Simulation summary

KAmSe2 [R-3m] / r2SCAN+rVV10 / mean Bader effective charge QB of K: 0.80 e / mean Bader effective charge QB of Am: 1.65 e / mean Bader effective charge QB of Se: -1.22 e
AuBe5-type ZrNi5 [F-43m] / r²SCAN / mean Bader effective charge QB of Zr: 1.70 e / mean Bader effective charge QB of Ni: -0.34 e
PtSeO3 [C2/m] / r2SCAN+rVV10 / mean Bader effective charge QB of Pt: 0.99 e / mean Bader effective charge QB of Se: 2.05 e / mean Bader effective charge QB of O: -1.01 e
C9H6N2O5 [P-1] / r2SCAN+rVV10 / mean Bader effective charge QB of C: 0.79 e / mean Bader effective charge QB of H: 0.25 e / mean Bader effective charge QB of O: -1.18 e / mean Bader effective charge QB of N: -1.33 e
NaIn2VCl6 [Pnnm] / r2SCAN+U+rVV10 / mean Bader effective charge QB of Na: 0.88 e / mean Bader effective charge QB of In: 0.84 e / mean Bader effective charge QB of V: 1.79 e / mean Bader effective charge QB of Cl: -0.72 e
CrV2O4 [I41/a] / r2SCAN+U / mean Bader effective charge QB of Cr: 1.51 e / mean Bader effective charge QB of V: 1.90 e / mean Bader effective charge QB of O: -1.33 e
Sb2(SO4)3 [R-3c] / r²SCAN / mean Bader effective charge QB of Sb: 2.17 e / mean Bader effective charge QB of S: 4.08 e / mean Bader effective charge QB of O: -1.38 e
HfFe4Al8 [I4/mmm] / r²SCAN / mean Bader effective charge QB of Hf: 1.39 e / mean Bader effective charge QB of Fe: -2.46 e / mean Bader effective charge QB of Al: 1.06 e
KMgZnCl5 [C2/c] / r2SCAN+rVV10 / mean Bader effective charge QB of K: 0.87 e / mean Bader effective charge QB of Mg: 1.75 e / mean Bader effective charge QB of Zn: 1.19 e / mean Bader effective charge QB of Cl: -0.76 e
Sr2ZnSbAs [P21/m] / r2SCAN+rVV10 / mean Bader effective charge QB of Sr: 1.43 e / mean Bader effective charge QB of Zn: 0.12 e / mean Bader effective charge QB of Sb: -1.36 e / mean Bader effective charge QB of As: -1.63 e
TaSe5 [Cmcm] / r2SCAN+rVV10 / mean Bader effective charge QB of Ta: 1.76 e / mean Bader effective charge QB of Se: -0.35 e
Sr3Cu2Sb4 [C2/m] / r2SCAN+rVV10 / mean Bader effective charge QB of Sr: 1.42 e / mean Bader effective charge QB of Cu: -0.24 e / mean Bader effective charge QB of Sb: -0.94 e
Zn2FeTa2O8 [C2/c] / r2SCAN+U / mean Bader effective charge QB of Zn: 1.37 e / mean Bader effective charge QB of Fe: 1.55 e / mean Bader effective charge QB of Ta: 2.99 e / mean Bader effective charge QB of O: -1.28 e
YNiP2 [I-4m2] / r²SCAN / mean Bader effective charge QB of Y: 1.77 e / mean Bader effective charge QB of Ni: -0.16 e / mean Bader effective charge QB of P: -0.81 e
K2PrCl5 [Pnma] / r2SCAN+rVV10 / mean Bader effective charge QB of K: 0.86 e / mean Bader effective charge QB of Pr: 2.16 e / mean Bader effective charge QB of Cl: -0.78 e
Ti2N [R-3m] / r²SCAN / mean Bader effective charge QB of Ti: 0.99 e / mean Bader effective charge QB of N: -1.99 e
Rb3K4O2I3 [Immm] / r2SCAN+rVV10 / mean Bader effective charge QB of Rb: 0.77 e / mean Bader effective charge QB of K: 0.80 e / mean Bader effective charge QB of O: -1.52 e / mean Bader effective charge QB of I: -0.82 e
Na6ZnSi2 [C2/m] / r²SCAN / mean Bader effective charge QB of Na: 0.76 e / mean Bader effective charge QB of Zn: -0.62 e / mean Bader effective charge QB of Si: -1.96 e
Sc2MnPt3Si4 [P-4m2] / r²SCAN / mean Bader effective charge QB of Sc: 1.66 e / mean Bader effective charge QB of Mn: 0.57 e / mean Bader effective charge QB of Pt: -2.17 e / mean Bader effective charge QB of Si: 0.66 e
Mg4Pt2Ga3 [C2/m] / r²SCAN / mean Bader effective charge QB of Mg: 1.56 e / mean Bader effective charge QB of Pt: -2.41 e / mean Bader effective charge QB of Ga: -0.47 e
C9H7BrCl3N3 [P21] / r2SCAN+rVV10 / mean Bader effective charge QB of C: 0.33 e / mean Bader effective charge QB of H: 0.06 e / mean Bader effective charge QB of N: -0.96 e / mean Bader effective charge QB of Br: -0.03 e / mean Bader effective charge QB of Cl: -0.15 e
C18H14N4O2 [P-1] / r2SCAN+rVV10 / mean Bader effective charge QB of C: 0.32 e / mean Bader effective charge QB of H: 0.14 e / mean Bader effective charge QB of O: -1.22 e / mean Bader effective charge QB of N: -1.32 e
Ca2RuAuN [P4/mmm] / r²SCAN / mean Bader effective charge QB of Ca: 1.41 e / mean Bader effective charge QB of Ru: -0.12 e / mean Bader effective charge QB of Au: -1.25 e / mean Bader effective charge QB of N: -1.45 e
Ni6Al2B [Fm-3m] / r²SCAN / mean Bader effective charge QB of Ni: -0.59 e / mean Bader effective charge QB of Al: 1.87 e / mean Bader effective charge QB of B: -0.19 e